First-principles data

[DFT (r2SCAN)] Bi2MgHgS5 (space group C2/m): mean atomic volume = 24.3 Å³ per atom
[DFT-PBE] CsKS (space group No. 186): mean atomic volume = 36.5 Å³ per atom
[DFT (r2SCAN)] HfTi2Ni9 (space group Cmcm): mean atomic volume = 11.8 Å³ per atom
[DFT-PBE] Ti2NCl2 MXene: mean atomic volume = 17.3 Å³ per atom
[DFT (r2SCAN)] BaLu2ZnO5 (space group No. 71): mean atomic volume = 13.4 Å³ per atom
[DFT (r2SCAN)] TiFeCoSn (space group No. 129): mean atomic volume = 14.1 Å³ per atom
[r²SCAN+U] CoVO3 (space group Cmcm): mean atomic volume = 14.1 Å³ per atom
[DFT-PBE] ErPdSi (space group No. 44): mean atomic volume = 18.5 Å³ per atom